Calculated properties

[rSCAN] KRbSnI6 (space group Pc) (remark: doubtful: it includes the strain energy of another functional's geometry): enthalpy of mixing ΔH_mix from the P21/c end members K2SnI6 and Rb2SnI6 = 1.654 meV/atom
[GGA-PBEsol] Zr6RuIn (space group R-3): V/N = 20.7 A^3/atom